DFT (r2SCAN) run on reduced-density amorphous InGaZnO4 (ρ = 5.24 g cm⁻³), Zn atom (neighbours O at 1.81, 1.85 and 1.97 Å; nearest metal Ga at 2.89 Å; 2.44 Å from the defect) at an O vacancy (charge +2; the missing O was bonded to 2 In and 2 Zn; nearest metals In at 2.4 Å, Zn at 2.4 Å, Zn at 2.5 Å, In at 2.7 Å and Ga at 3.4 Å) (remark: not checked against measurements; a learned potential made the glass; without the cell's charged background, about 0.2 eV higher per unit of positive charge; with the core hole its sign may differ) finished: initial-state contribution to the Zn 1s binding energy shift from the average over Zn atoms in the defect-free film = 1.03 eV, initial-state Zn 1s core-level binding energy shift relative to the same atom in the defect-free structure = 1.07 eV